DFT results

Q: What does G0W0 with spin-orbit coupling give for AlGeAsO6 (space group Pmn21)?
A: The calculated band gap is 4.19 eV.

Task: estimate the DFT-HSE06 result for LiBC (space group I4_1md).
Answer: calculated band gap 0.00 eV